Formula & Space group & System & Functional & Remark & Result \\
\hline
monoclinic HfO2 & P21/c & As on Hf's site, charge +1 & r2SCAN meta-GGA & such values missed their lab check, which had only other elements; the frozen core may make Hf's shifts 10 to 20% too large & initial-state shift in Hf 4f core-electron binding energy (ΔCEBE) from its perfect-crystal value, for a single atom 3.1 Å from the defect center 0.21 eV; initial-state shift in Hf 4f core-electron binding energy (ΔCEBE) from its perfect-crystal value, for a single atom 3.3 Å from the defect center 0.34 eV; initial-state Hf 4f core-level binding-energy shift relative to the perfect crystal, averaged over 2 atoms 3.4 Å from the defect center 0.23 eV; initial-state Hf 4f core-level binding-energy shift relative to the perfect crystal, averaged over 2 atoms 3.6 Å from the defect center -0.01 eV; initial-state shift in Hf 4f core-electron binding energy (ΔCEBE) from its perfect-crystal value, for a single atom 3.8 Å from the defect center 0.51 eV \\
ordered Hf0.5Zr0.5O2 & Pc & nitrogen atom occupying an oxygen lattice site adjacent to a silicon atom occupying a hafnium lattice site, -1 charge state, polar o-phase, Hf and Zr ordered on alternate (001) planes, O site with O–Hf = 2.12–2.24 Å (×2) and O–Zr = 2.15–2.26 Å (×2) & r2SCAN meta-GGA & such values missed their lab check, which had only other elements; the frozen core may make Hf's shifts 10 to 20% too large & initial-state shift in Hf 4f core-electron binding energy (ΔCEBE) from its perfect-crystal value, for a single atom 3.0 Å from the defect center -0.45 eV \\